Relaxed structures from a DFT study of a free-standing (101) film of 8 cation layers cut from polar orthorhombic (Pca21) Hf0.5Zr0.5O2; polar axis c, Hf and Zr in alternate planes, with 1 × (O replaced by 2 Cl) on each face per 37 Å² cell

They can include metastable forms, forms that only their symmetry keeps from distorting, and reference structures, such as a clean host or a free molecule. Many lattices were held, and may come from another functional. Learned potentials proposed many of the starting structures, and made any amorphous part.

A film (4 Cl, 8 Hf, 30 O and 8 Zr atoms), relaxed in r2SCAN+rVV10:
50
Lattice="5.0387 0 0 0 7.3042 0 0 0 31.1" pbc="T T F"
Cl 4.904 0.618 7.017
Cl 2.448 5.647 7.816
O 4.424 3.106 8.789
Hf 1.138 0.31 8.988
O 2.013 2.143 9.023
Zr 0.988 4.014 9.196
O 0.118 5.895 9.546
Zr 3.569 2.235 10.412
O 2.575 0.039 10.584
O 0.141 1.002 10.6
O 2.422 4.12 10.705
Hf 3.754 5.681 11
O 4.941 3.862 11.21
O 2.688 2.108 12.346
Zr 1.362 0.353 12.463
O 4.761 6.451 12.523
Hf 1.376 3.732 12.72
O 2.384 5.612 12.695
O 0.295 1.982 13.229
O 2.368 0.291 14.247
O 0.253 4.498 14.25
Zr 3.708 5.752 14.41
Hf 3.717 1.86 14.515
O 2.646 3.663 14.468
O 4.762 0.103 15.091
O 4.744 2.585 16.112
O 2.587 5.708 16.106
Zr 1.298 3.834 16.181
O 2.354 1.779 16.3
Hf 1.289 7.3 16.421
O 0.172 5.487 16.831
O 2.446 3.809 17.85
O 0.265 0.683 18.033
Zr 3.673 1.951 17.981
Hf 3.719 5.384 18.233
O 2.678 7.222 18.18
O 4.838 3.55 18.617
O 2.585 2.025 19.764
Zr 1.371 0.041 19.922
O 2.269 5.303 19.919
O 4.757 5.995 19.9
Hf 1.181 3.515 20.146
O 0.241 1.535 20.674
O 4.732 3.796 21.43
O 2.788 0.102 21.463
Zr 3.526 5.401 21.631
Hf 3.628 2.022 21.779
O 2.345 3.645 21.887
Cl 0.35 6.277 22.991
Cl 3.997 1.915 24.083

A film (4 Cl, 8 Hf, 30 O and 8 Zr atoms), relaxed in r2SCAN+rVV10:
50
Lattice="5.0387 0 0 0 7.3042 0 0 0 31.3" pbc="T T F"
Cl 0.859 4.314 7.016
Cl 2.932 6.792 8.412
O 4.846 2.185 9.195
Zr 1.05 3.915 9.348
O 2.224 2.194 9.453
Hf 0.996 0.577 9.596
O 0.329 5.885 9.863
O 2.835 4.39 10.391
Zr 3.594 2.357 10.903
Hf 3.7 6.04 11.095
O 2.333 0.34 11.224
O 4.847 0.667 11.311
O 0.239 3.592 11.329
O 2.813 2.838 12.769
O 4.89 5.809 12.757
O 2.375 5.621 12.907
Zr 1.114 0.216 13.022
Hf 1.084 3.974 13.134
O 0.362 2.022 13.636
O 2.933 0.509 14.088
Zr 3.603 5.844 14.615
Hf 3.6 2.324 14.706
O 4.858 4.155 14.834
O 0.417 6.912 14.948
O 2.342 4.009 14.984
O 4.866 1.986 16.37
O 2.898 6.406 16.437
O 2.341 1.844 16.513
Zr 1.071 3.708 16.653
Hf 1.08 0.178 16.77
O 0.372 5.521 17.281
O 2.9 4.014 17.727
Zr 3.587 2.048 18.235
Hf 3.62 5.819 18.354
O 4.868 0.377 18.455
O 2.342 0.187 18.603
O 0.309 3.163 18.613
O 2.705 2.437 20.038
O 2.311 5.325 20.055
O 4.832 5.638 20.122
Zr 1.144 7.296 20.284
Hf 1.04 3.681 20.461
O 0.281 1.654 20.979
O 2.891 0.159 21.462
Zr 3.458 5.427 21.802
O 4.696 3.823 21.91
Hf 3.535 2.114 21.975
O 2.275 3.794 22.17
Cl 0.535 6.481 22.89
Cl 3.462 1.632 24.284
